DFT results

r2SCAN meta-GGA gives rhombohedral ordered NiSe0.5S0.5 [R3m] an E_form of -0.39 eV per atom.
r2SCAN meta-GGA gives Pd3Hg7 [P21/m] an E_form of -0.15 eV per atom.